r²SCAN predicts that Zr3HfPb4S12 [Pm] has a volume of 24.5 Å³/atom.

PBEsol+SOC gives Ni2Au3Ca [P6/mmm] a theoretical band gap of 0.00 eV.

r²SCAN gives TaMo3Te8 [Imm2] (remark: doubtful: it includes the strain energy of another functional's geometry) a formation energy of -0.32 eV/atom.

PET-OMat-S (machine-learned potential) gives ordered Ba0.5Sr0.5Si2 [P6/mmm] (remark: without LO-TO splitting) a highest zone-center phonon of 391 cm-1.

GGA-PBEsol gives Ti4CoCu8Al3 [P4/mmm] (-1.6% biaxial strain in the (001) plane) (remark: doubtful) an energy relative to the unstrained cell of 2.152 meV/atom.

WC gives ReV [P21/m] a density of states within about 0.2 eV of the Fermi level of 0.598 states/eV per atom and a mean Fermi velocity of 5.261 10⁵ m/s.

r²SCAN predicts that CsCl-type LaSb has a lattice constant a of 3.972 Å, a density of 6.907 g/cm³, a mean distance to the nearest neighbour of 3.440 Å and a shortest distance from La to another atom of 3.440 Å.

HSE gives a sheet of PbFI (+2% uniaxial strain in its plane, at right angles to a shortest lattice vector) an electron affinity of 4.03 eV.

GGA-PBEsol predicts that Ca5PdAg4 [P4/mmm] has a density of states within about 0.2 eV of the Fermi level of 0.594 states/eV per atom.

r²SCAN predicts that Pb2SnTiO6 [Fm-3m] (+2.25% biaxial strain in the (001) plane) has a theoretical band gap of 2.73 eV.

r2SCAN+rVV10 gives MnPdHf [I4mm] (remark: not the ground state) a formation energy of -0.46 eV/atom.

N12 predicts that PdTe2O6F2 [P-3] (remark: doubtful: it includes the strain energy of another functional's geometry) has a formation energy of -0.79 eV/atom.

rev-vdW-DF2 gives RuBi4Br2 [I4/m] (+2% biaxial strain in the (110) plane) (remark: doubtful: the cells may differ in a second way, such as a distortion that only some of them made, so their differences needn't come from the stated change) a hole mass (harmonic mean over directions) of 2.638 m_e, an energy relative to the unstrained cell of 2.215 meV/atom and a mean in-plane stress, positive in tension of 0.700 GPa.

RPA@r2SCAN gives TaVIr2 [P4/mmm] (P4/mmm order with 100% unlike pairs) an energy relative to the P4/mmm order with 0% unlike pairs of 0.576 meV/atom.

HSE gives IrFe3N [Pm-3m] (remark: doubtful: it includes the strain energy of another functional's geometry) a formation energy of 0.00 eV/atom.

r2SCANh gives VTaNa2S4 [P-6m2] a median energy of the optical transitions of 3.779 eV.

AM05 gives AlGaInScAs4 [Pm] a hole mass (harmonic mean over directions) of 0.143 m_e.

r²SCAN predicts that Al3CoW4 [Cm] has a magnetic moment of 0.25 μB/atom.

PBE+U gives Sc2Gd2SrO7 [I4/mmm] a magnetic moment of 1.17 μB/atom.

GGA-PBEsol gives zincblende MgSe (+3% equibiaxial strain in (001)) an onset of strong absorption (10 per μm) of 3.731 eV, a reflectance at 589 nm of 17.95 %, a refractive index at 589 nm of 2.471, an extinction coefficient at 589 nm of 0.000, a refractive index at 193 nm of 2.428 and an extinction coefficient at 193 nm of 1.701. When unstrained MgSe (phase not stated) is measured, the refractive index is 2.42 (at 589 nm).

BEEF-vdW gives Hf3Ru4Sb [R-3m] a volume of 17.0 Å³/atom.

TM gives PtTlF3 [Pm-3m] a volume of 16.2 Å³/atom.

GGA-PBEsol gives Ba2BiPO6 [Fm-3m] an elastic Debye temperature of 433.7 K.

rev-vdW-DF2 gives PtZr2S6 [P-3m1] a bulk modulus of 42 GPa.